Computed values

A random alloy of ScRu1.5Mn0.5 in P63/mmc was studied in DFT (r2SCAN), where its mean abs. μ_spin in Sc spheres equals 0.07 μB, its mean abs. μ_spin in Ru spheres equals 0.13 μB and its mean abs. μ_spin in Mn spheres equals 3.27 μB. Within DFT (r2SCAN), a randomly mixed alloy of Mn0.5Sc0.5CoSi in Pnma is found to have a mean abs. μ_spin in Mn spheres of 3.57 μB, a mean abs. μ_spin in Sc spheres of 0.11 μB and a mean abs. μ_spin in Co spheres of 0.49 μB. A random alloy of Sr2V0.125Sn0.875O4 in I4/mmm was studied in r²SCAN+U, where its mean abs. μ_spin in V spheres equals 0.80 μB. A randomly mixed alloy of Be0.967V0.033Te in F-43m was studied in DFT (r2SCAN), where its mean abs. μ_spin in V spheres equals 2.46 μB. A randomly mixed alloy of Zr2Co0.5Ir0.5 in I4/mcm was studied in DFT (r2SCAN), where its mean abs. μ_spin in Co spheres equals 0.89 μB. A randomly mixed alloy of Mn0.5Sc0.5Pd in P4/mmm was studied in DFT (r2SCAN), where its mean abs. μ_spin in Mn spheres equals 4.21 μB and its mean abs. μ_spin in Sc spheres equals 0.07 μB. A randomly mixed alloy of Ca0.25Y0.75Mn2Ge2 in I4/mmm was studied in DFT (r2SCAN), where its mean abs. μ_spin in Mn spheres equals 3.55 μB. A randomly mixed alloy of V0.75Ge0.25O2 in Pmma was studied in r²SCAN+U, where its mean abs. μ_spin in V spheres equals 0.84 μB. Within DFT (r2SCAN), a random alloy of Gd0.25Bi1.75Sn2O7 in Fd-3m (remark: The cell didn't keep the structure that is given, since the atoms of one kind of site moved 0.34 Å together, so its values are those of a distorted form) is found to have a mean abs. μ_spin in Gd spheres of 6.85 μB. A randomly mixed alloy of Mg0.875V0.125S in Fm-3m was studied in DFT (r2SCAN), where its mean abs. μ_spin in V spheres equals 2.45 μB. A randomly mixed alloy of Cu2Hg0.25Mn0.75SiSe4 in Pmn21 was studied in DFT (r2SCAN), where its mean abs. μ_spin in Mn spheres equals 4.27 μB. Within DFT (r2SCAN), a randomly mixed alloy of Cu2VAsO7 in C2/c is found to have a mean abs. μ_spin in Cu spheres of 0.68 μB. A randomly mixed alloy of (Ni0.25Mg0.75)2V2O7 in P21/c was studied in r²SCAN+U, where its mean abs. μ_spin in Ni spheres equals 1.69 μB. Within DFT (r2SCAN), a randomly mixed alloy of La3Ir0.375Nb0.625O7 in Cmcm is found to have a mean abs. μ_spin in Ir spheres of 0.80 μB. A randomly mixed alloy of W0.75Rh0.25O2 in P42/mnm was studied in r²SCAN+U, where its mean abs. μ_spin in Rh spheres equals 0.12 μB and its mean abs. μ_spin in W spheres equals 0.79 μB. Within r²SCAN+rVV10, a randomly mixed alloy of Se0.875Fe0.125O2 in P42/mbc (remark: The cell didn't keep the structure that is given, since its atoms moved up to 1.5 Å from their sites and it was strained by 6%, so its values are those of a distorted form) is found to have a mean abs. μ_spin in Fe spheres of 2.99 μB. Within DFT (r2SCAN), a random alloy of Fe0.267Co0.733Ti2S4 in C2/m is found to have a mean abs. μ_spin in Co spheres of 1.83 μB, a mean abs. μ_spin in Fe spheres of 3.02 μB and a mean abs. μ_spin in Ti spheres of 0.30 μB. Within DFT (r2SCAN), a randomly mixed alloy of Cu2Hg0.75Mn0.25SiSe4 in Pmn21 is found to have a mean abs. μ_spin in Mn spheres of 4.29 μB. Within DFT (r2SCAN), a randomly mixed alloy of Mn0.25Co0.75Pt3 in Pm-3m is found to have a mean abs. μ_spin in Co spheres of 2.31 μB, a mean abs. μ_spin in Mn spheres of 4.09 μB and a mean abs. μ_spin in Pt spheres of 0.29 μB. Within r²SCAN+U, a random alloy of Sr2V0.125Ti0.875O4 in I4/mmm is found to have a mean abs. μ_spin in V spheres of 0.76 μB. A randomly mixed alloy of (Y0.125Ca0.875)2Ru2O7 in Fd-3m was studied in DFT (r2SCAN), where its mean abs. μ_spin in Ru spheres equals 1.35 μB and its mean abs. μ_spin in O spheres equals 0.06 μB. Within r²SCAN+rVV10, a randomly mixed alloy of Hg0.867Ti0.133Se in F-43m is found to have a mean abs. μ_spin in Ti spheres of 1.19 μB. A randomly mixed alloy of Co2Mn0.75Hf0.25Sn in Fm-3m was studied in DFT (r2SCAN), where its mean abs. μ_spin in Co spheres equals 1.04 μB, its mean abs. μ_spin in Hf spheres equals 0.20 μB and its mean abs. μ_spin in Mn spheres equals 3.47 μB. A randomly mixed alloy of Fe0.733Nb0.267B in Cmcm was studied in DFT (r2SCAN), where its mean abs. μ_spin in Fe spheres equals 2.29 μB.